Simulation summary

ErWSi3 in P63/mmc was studied in r²SCAN, where its energy of formation equals -0.38 eV/atom. SrNi₃ in R3̄m was studied in r²SCAN, where its energy of formation equals 0.05 eV/atom.